Simulation summary

Si vacancy near the interface of nitrided SiO2 on Si(110), 2.7 Å into the Si from interface 1, at a site bonded to 4 Si | HISS (remark: one site in one model; one charge is only metastable; the defect moves or rebonds away from this site; includes a wider rearrangement of the stack; its rebonding leaves an atom further out short of a bond; the same calculation in HSE06 missed its lab check) | ε(0/-1) − E_VBM, Si: 1.70 eV
polar orthorhombic (Pca21) HfO2 with Al on 6.25% of the cation sites and Mo on 3.12% of the cation sites, stress-free, one quasi-random Hf29Al2MoO64 cell | HSE (remark: not checked against measurements; uncertain, as one strain is very soft) | polycrystalline bulk modulus in the Hill approximation: 170 GPa | Hill average of the shear modulus, μH: 91 GPa